Simulation summary

ZnMgSi2O6 in R3, No. 146 | PBE | ΔEf: -2.4 eV atom⁻¹